Q: What does r2SCAN give for the (102) surface of BaVO3Cl in Pnma?
A: The surface energy γ is 0.4 J m-2.

Task: estimate the r2SCAN result for Hf<sub>3</sub>Si<sub>3</sub>As<sub>2</sub>Te in Pnma.
Answer: formation energy per atom -0.7 eV/atom

Q: What does r2SCAN give for Ir<sub>3</sub>Ga<sub>3</sub>Ge<sub>4</sub> in Im-3m?
A: The net magnetization is 0.0 Bohr magnetons per atom.

Task: estimate the HSE06 result for ZnHfO<sub>3</sub> in R-3.
Answer: computed smallest direct gap 5.99 eV

Task: estimate the r2SCAN result for V2CdC in P-3m1.
Answer: cell volume per atom 13 Å3/atom

Task: estimate the r2SCAN+U result for Sc<sub>3</sub>IrMo<sub>4</sub>O<sub>16</sub> in Immm.
Answer: ρ<sub>calc</sub> 5.84 g/cm³

Q: What does HSE06 give for MgBe2H6 in Ibam?
A: The computed E<sub>g</sub> is 6.3 eV.

Q: What does r2SCAN give for the (11-20) surface of YHfRe4 in P63mc?
A: The WF is 4.1 eV.

Q: What does r2SCAN+rVV10 give for Na<sub>10</sub>YSb<sub>9</sub>Te<sub>20</sub> in C2/c?
A: The ρ<sub>calc</sub> is 5.32 g/cm³, the energy relative to competing phases is 5 meV/atom and the cohesion energy is 2.90 eV/atom.

Task: estimate the PBEsol result for B-Nb2O5 in C2/c.
Answer: ρ<sub>calc</sub> 5.25 g/cm³ and energy relative to competing phases -59 meV/atom
When it is measured, the density is 5.29 g/cm³ (B, X-ray).

Q: What does r2SCAN give for the (101) surface of Na<sub>2</sub>TlVO<sub>4</sub> in I-42m?
A: The valence band maximum below the vacuum level is 5.5 eV.

Task: estimate the r2SCAN result for Ba<sub>2</sub>BiAlO<sub>6</sub> in P6<sub>3</sub>mc.
Answer: net magnetization 0.0 Bohr magnetons per atom